Calculated properties

Formula & Symmetry & Functional & Result \\
\hline
CsZnPuCl6 & P312 & r2SCAN+U & volume 34.7 Å³ per atom \\
tetragonal Mn$_6$Ga$_2$N & No. 123 & r2SCAN+SOC & orbital moments (spins along c, N) -0.003 μB; orbital moments (spins along a, N) 0.000 μB \\
rhombohedral Ba$_3$Pd$_2$ & No. 148 & DFT-r2SCAN & states at the Fermi level 0.58 per eV per atom \\
rhombohedral La$_4$Y$_3$ScS$_8$ & No. 166 & DFT-r2SCAN & permittivity at 633 nm (ε1) -4.2; permittivity at 633 nm (ε2) 2.2 \\